DFT results

- Cu6InO8 [Fm-3m, #225], substitutional Pb on the In site (Pb_In), 1/4 substitution: rMS-RPBEl N(E) within ~0.4 eV of EF 0.426 states/eV per atom
- FePt3 [I4/mmm, #139]: r²SCAN magnetic moment per atom 1.07 μ_B/atom; vs observed: FePt3 (disordered fcc, Fm-3m): saturation moment per atom = 1 μB (disordered by cold working, low temperature)
- GaSe (gallium selenide), free-standing 2D crystal: PBEsol+D3(BJ) valence band maximum below the vacuum level 5.57 eV
- Ag2CuSbTe4 [I-42m, #121]: r²SCAN cell parameter a 6.230 angstrom, c 12.91 angstrom, mass density 6.041 g/cm^3, average distance from each atom to its closest neighbor 2.655 angstrom, minimum nearest-neighbour distance 2.577 angstrom
- hexagonal-diamond germanium [P63/mmc, #194], Bi on a lattice site (Bi_Ge), 1/48 substitution: r²SCAN (remark: doubtful) substitution energy E_sub 1.29 eV
- Mo2RuV3 (1 1 0) [P4/mmm, #123], 4.3 Å thick layer: GGA-PBEsol work function φ 4.58 eV
- Ba2InTe4 [P21/m, #11]: r²SCAN E_f -1.36 eV atom⁻¹
- Sc3Ni7B2 [C2/m], Co substituting for Ni (site 3 of 3), 1 in 21: HSE06 N(E) within ~0.4 eV of EF 0.378 states/eV per atom
- SnZr3 (1 1 1) [Pm-3m, #221], 12.7 Å thick layer: HSE06 work function φ 4.07 eV
- Zr5Zn2Sn [Fmmm], neutral Zr vacancy (11-fold site), 32-atom cell, from the pure elements: PET-OMat-S (machine-learned potential) formation enthalpy 2.03 eV
- Cd3S4Se2Zn3 [P1, #1]: Stillinger-Weber (force field) ΘD (elastic) 315.0 K
- AuGaPd2Sc4 (10-10) [R-3m, #166], 4.0 Å thick layer: HSE06 calculated band gap 0.00 eV
- A15 AuTa3 [Pm-3n, #223], substitutional Fe on the Ta site (Fe_Ta), 1/24 substitution: HSE06 N(E) within ~0.4 eV of EF 0.775 states/eV per atom, cell spin magnetic moment 0.069 Bohr magnetons, maximum site-projected spin moment 2.986 Bohr magnetons
- LuIrSn [P-62m], (10-10) surface, 12.9 Å film: HSE06 (remark: doubtful: it includes the strain energy of another functional's geometry) E_surf 1.54 J m⁻²
- SrIr2Zn [R-3m], neutral Ir vacancy, 32-atom cell: r²SCAN average nearest-neighbor outward relaxation at the defect site -0.069 angstrom, maximum host-atom displacement Δr_max 0.260 angstrom
- Sr5Ag3 [Fmmm], Ba substituting for Sr (4-fold site), 1 in 20: mBEEF (remark: doubtful: it includes the strain energy of another functional's geometry) substitution energy E_sub 0.09 eV
- AuCrPd2 [P4/mmm, #123], neutral Au on the Pd site (Au_Pd), relative to the pure elements, supercell of 32 atoms: PET-OMat-S (machine-learned potential) formation enthalpy 0.15 eV
- ordered MgS0.2Te0.8 [I-4m2, #119]: GGA-PBEsol ΘD (elastic) 197.1 K
- Ba3Fe2O9Zr [P-3m1, #164]: GGA-PBEsol bulk modulus 156 GPa
- Ca3NSb [P63/mmc, #194], substitutional As on the Sb site (As_Sb), 1/6 substitution: r²SCAN substitution energy E_sub 0.27 eV
- C2CuRb [P42/mmc, #131], neutral C vacancy (V_C), relative to the pure elements, supercell of 32 atoms: r²SCAN+D3(BJ)-ATM formation enthalpy 3.83 eV
- CoV [Pm-3m], (110) surface, 10.1 Å film: optB88-vdW work function φ 4.42 eV
- MoS10Ta2W2, neutral S vacancy (V_S) (next to 1 Ta and 2 W) in a sheet, periodic cell with 30 atoms: HISS calculated largest gap near EF 1.041 eV, calculated E_LUMO − E_HOMO 0.337 eV
- Co5Ni3 [Cmmm, #65]: GGA-PBEsol magnetic moment per atom 1.27 μ_B/atom